Simulation summary

Crystal & Symmetry & Functional & Result \\
\hline
ThSb2N & I4/mmm & r2SCAN+rVV10 & density 7.49 g/cm³; energy above competing phases 104 meV/atom; cohesive energy 5.20 eV/atom; states at Fermi level 0.21 per eV per atom \\
BaSbF & Imm2 & rev-vdW-DF2 & density 5.35 g/cm³; energy above competing phases 65 meV/atom; states at Fermi level 0.18 per eV per atom \\
Rb2PdP2 & Cmcm & r2SCAN+rVV10 & density 4.01 g/cm³; energy above competing phases -93 meV/atom; cohesive energy 3.26 eV/atom \\
CsTa(PO4)2 & C2/m & r2SCAN & density 4.12 g/cm³; energy above competing phases -26 meV/atom; cohesive energy 5.87 eV/atom \\
BiTeO3F & P21 & r2SCAN+D4 & density 7.24 g/cm³ \\
TlScTe2 & P63/mmc & r2SCAN+rVV10 & density 6.65 g/cm³; cohesive energy 3.95 eV/atom \\
LiSrN & P42/mmc & optB86b-vdW & density 3.36 g/cm³ \\
ScZnAl2 & P4/mmm & PBEsol & density 4.13 g/cm³; states at Fermi level 0.31 per eV per atom \\